Crystal & Symmetry & Case & Method & Intraband plasma frequency [eV] \\
\hline
Th-Ni-Sn compound Th$_{3}$Ni$_{3}$Sn$_{4}$ & I$\bar{4}$3d & - & r²SCAN, from the optical spectrum & 1.48 \\
LiCu$_{2}$Ge (lithium copper germanide) & Fm$\bar{3}$m & wavelength: 633, thickness: 10 & PBEsol, from the optical spectrum & 7.66 \\
SrPtGe & P213 & - & r²SCAN, from the optical spectrum & 2.73 \\
Ba-In compound Ba$_{9}$In$_{4}$ & I4/m & - & r²SCAN, from the optical spectrum & 1.48 \\
MnFe2Co3 & P-3m1 & - & r²SCAN, from the optical spectrum & 4.41 \\
Y$_{4}$InTe$_{3}$ (yttrium indium telluride) & Cmmm & - & r²SCAN+rVV10, from the optical spectrum & 3.41 \\
Sc$_{5}$GeSe$_{5}$ & C2/m & - & r²SCAN, from the optical spectrum & 2.82 \\
NbGa3 & I4/mmm & - & r²SCAN, from the optical spectrum & 2.16 \\